DFT results

[LC-ωPBE-D3(BJ)/SMD//B3LYP-D4] aqueous reaction H2O2 + H16GeO2Si9 (SMILES [OH][Ge]1([OH])[SiH]2[SiH2][SiH]3[SiH2][SiH]([SiH2]2)[SiH2][SiH]1[SiH2]3) → H2O + H16GeO3Si9 (SMILES [OH][Ge]1([OH])[O][SiH]2[SiH2][SiH]3[SiH2][SiH]([SiH2]2)[SiH2][SiH]1[SiH2]3), undissociated species, c = 1 mol/L, pure H2O as implicit solvent only (remark: checked against only a few measurements): Gibbs free energy change for the reaction at 25 °C = -424.7 kJ/mol
[HSE06] wurtzite ZnO in P63mc, #186, Li_Zn–Li_Zn pair, q = -1, S = 1/2, approximately C1 symmetry: spin population summed over all Li atoms = 0.01 electrons, spin population summed over all O atoms = 0.98 electrons, spin population summed over all Zn atoms = 0.01 electrons